Computed values

Calculations on the reaction Zn(C2H5)2* + WO2Cl2* → Zn(C2H5)2Cl* + WO2Cl* on W(110) with harmonic transition-state theory on rev-vdW-DF2 (remark: this method missed its lab check on barriers; a bond is so stretched that an adsorbate may be little more than its pieces; the path's real top is probably higher; only an estimate, as no saddle converged) yield a lg(k_rev/s⁻¹) at 300 °C, site-normalised, unit coverages of 7.0.